{"compound": "gaseous BCl2(NHtBu)", "system": "name: (tert-butylamino)dichloroborane", "method": "ωB97M-V//ωB97X-D3(BJ)", "remark": "not checked against measurements; the ion is at best metastable", "anion vertical detachment energy [eV]": 0.98}
{"compound": "gaseous pyrazine", "method": "ωB97M-V//ωB97X-D3(BJ)", "remark": "not checked against measurements; more diffuse functions might bind the anion more; the ion is at best metastable", "anion vertical detachment energy [eV]": 0.08}
{"compound": "gaseous HfCpF3", "system": "name: (cyclopentadienyl)trifluorohafnium", "method": "ωB97M-V//ωB97X-D3(BJ)", "remark": "not checked against measurements; the ion is at best metastable", "anion vertical detachment energy [eV]": 1.18}
{"compound": "gaseous HfCl(OEt)", "system": "name: chloro(ethoxo)hafnium", "method": "PBE0-D3(BJ)//ωB97X-D3(BJ)", "remark": "not checked against measurements", "anion vertical detachment energy [eV]": 0.89}
{"compound": "gaseous TaI3", "system": "name: tantalum triiodide", "method": "PBE0-D3(BJ)//ωB97X-D3(BJ)", "remark": "not checked against measurements; probably a little low, as the bonds to iodine come out too short", "anion vertical detachment energy [eV]": 2.06}
{"compound": "gaseous Mo(MeCp)(NO)", "system": "name: (methylcyclopentadienyl)(nitrosyl)molybdenum", "method": "ωB97M-V//ωB97X-D3(BJ)", "remark": "not checked against measurements; spin-contaminated", "anion vertical detachment energy [eV]": 1.48}
{"compound": "gaseous ReI", "system": "name: rhenium monoiodide", "method": "r2SCAN-D4//ωB97X-D3(BJ)", "remark": "not checked against measurements; probably a little low, as the bonds to iodine come out too short", "anion vertical detachment energy [eV]": 1.68}
{"compound": "gaseous IrCl(NH2)", "system": "name: amidochloroiridium", "method": "CCSD(T)//ωB97X-D3(BJ)", "remark": "not checked against measurements", "anion vertical detachment energy [eV]": 2.49}